Calculated properties

4H-SiC, Si-vacancy pair (SiC–VC), 4H polytype, charge -1, spin 1/2, on the quasi-cubic site of C and the quasi-cubic site of C, about C1 symmetry, nucleus: C with 4 Si at 1.87 to 1.96 Å, 4.64 Å from the atom with the most spin, mean of 2 alike
functional: hybrid DFT (HSE06)
¹³C hyperfine tensor eigenvalue with the smallest absolute value: 50.3 MHz
A(¹³C) principal value (second largest in magnitude): 50.9 MHz
principal ¹³C hyperfine coupling constant of largest magnitude: 64.5 MHz
core spin-polarisation contribution to the ¹³C Fermi contact term: -3.79 MHz